Crystal; Symmetry; System; Functional; Remark; Result; lab value
rhombohedral MnMoO4 (manganese(II) molybdate); R-3; (0001) surface plane; r2SCAN+U+rVV10; -; "ionization potential (semilocal DFT) 7.80 eV; electron affinity (semilocal DFT) 5.19 eV"; -
tetragonal Os4Sc2WZr; P4/mmm; (112) surface plane; DFT-r2SCAN; -; surface energy σ 2.67 J m⁻²; -
Si; P-31m; -; DFT-r2SCAN; -; "calculated density 2.19 g/cm^3; E_hull (compound itself excluded from the hull) 94 meV per atom; cohesive energy per atom 4.57 eV atom⁻¹"; "Si (Fd-3m): cohesive energy = 108 kcal/mol (298 K); Si (phase not stated): density = 2.33 g/cm³ (p+ diffused layer)"
cubic Co16Ni17Sc15; F-43m; -; DFT-r2SCAN; -; "maximum magnetic moment on an individual atom 1.77 μB; net magnetization 0.39 T; absolute spin polarisation at the Fermi level 24 %; lowest energy among non-FM spin configurations, referenced to FM 38 meV per magnetic atom"; -
orthorhombic Ni2Ta3Ti; Fmm2; -; DFT-r2SCAN; -; net magnetization 0.00 μB/atom; -
CrB-type CoY; -; -; DFT-r2SCAN; -; "maximum magnetic moment on an individual atom 1.48 μB; net magnetization 0.00 T; absolute spin polarisation at the Fermi level 0.00 %; lowest energy among non-FM spin configurations, referenced to FM -65 meV per magnetic atom"; CoY (amorphous): saturation moment per atom = 0.3 μB (film, 4.2 K)
orthorhombic AgP3Si2; Cmc2_1; -; DFT-HSE06; -; "computed smallest direct band-gap energy E_g,dir 1.82 eV; computed band gap including spin-orbit coupling 1.72 eV"; -
trigonal Bi8S14Se12W7; P3; -; r2SCAN+rVV10; -; net magnetization 0.00 μB/atom; -
tetragonal Ni9Pt; P4/m; -; DFT-r2SCAN; -; bulk modulus 221 GPa; -
Th5Ag2Sb; I4/mcm; (310) surface; r2SCAN+rVV10; -; surface energy σ 1.31 J m⁻²; -
hexagonal Ca5Pt3; P6_3/mcm; (11-22) surface plane; DFT-r2SCAN; -; work function 2.82 eV; -
triclinic Al2LiMg15Te18; P-1; -; DFT-r2SCAN; -; V/N 33.8 Å3/atom; -
hexagonal KMoN12Si6Ta2; P-62m; -; DFT-r2SCAN; -; bulk modulus 111 GPa; -
trigonal Ag2CuPt3; P-3m1; -; DFT-r2SCAN; -; ΔH_f -0.11 eV atom⁻¹; -
rhombohedral O3SnZr; R-3; -; DFT-r2SCAN; -; V/N 18.2 Å3/atom; -
rhombohedral Ac3IrMg; R3m; -; r2SCAN+rVV10; -; "modulus of rigidity 18 GPa; tensile modulus 47 GPa"; -
cubic Mg3V2O8 (magnesium orthovanadate); P4_332; -; r2SCAN+U; -; "calculated density 3.51 g/cm^3; E_hull (compound itself excluded from the hull) 12 meV per atom"; Mg3V2O8 (orthorhombic, Cmce): density = 3.473 g/cm³ (calculated from unit cell, X-ray)
trigonal BBi18In5Zr30; P-31m; (10-12) surface plane; DFT-r2SCAN; -; surface energy σ 1.18 J m⁻²; -
cubic Ac3BiS3; P2_13; -; G0W0 with spin-orbit coupling; -; computed E_g 1.65 eV; -
monoclinic MgTa2O6 (magnesium ditantalate); C2/m; -; DFT-HSE06; -; net magnetization 0.00 μB/atom; -
Y3O2; P63/mmc; -; DFT-PBEsol; -; bulk modulus 74 GPa; -
La3ThRu6Os2; R-3m; (02-21) surface; DFT-r2SCAN; on (02−21), next to Ru; energy of the CH4 dissociation transition state with the r2SCAN functional 0.03 eV; -
tetragonal Li4Mn2O8SnTi; P4_122; -; r2SCAN+U; -; ΔH_f -2.34 eV atom⁻¹; -
triclinic CaO12Sn3Ti4; P-1; -; DFT-PBEsol; -; ΔH_f -2.57 eV atom⁻¹; -
hexagonal FeMnSi; P-62m; (10-11) surface plane; DFT-r2SCAN; -; surface energy σ 2.07 J m⁻²; -
tetragonal Ag2AlZr2; P4mm; -; DFT-r2SCAN; -; bulk modulus 104 GPa; -
hexagonal Hg (quicksilver); P6/mmm; (0001) surface plane; DFT-r2SCAN; -; work function 4.19 eV; Hg (solid, R-3m): work function = 4.49 eV (83 to 234 K, photoelectric threshold)
trigonal Hf3MnSe7; P-3; -; DFT-HSE06; -; computed smallest direct band-gap energy E_g,dir 1.61 eV; -
hexagonal Ag3GaPt3; P-6m2; -; DFT-r2SCAN; -; "modulus of rigidity 42 GPa; tensile modulus 116 GPa"; -
cubic Pd7RuSi4; P-43m; -; DFT-r2SCAN; -; net magnetization 0.00 μB/atom; -
tetragonal BeHgTe2; I-42d; -; HSE06 with spin-orbit coupling; -; computed E_g 1.59 eV; -
Mg2Ni3Pt; R-3m; -; DFT-r2SCAN; -; "modulus of rigidity 60 GPa; tensile modulus 158 GPa"; -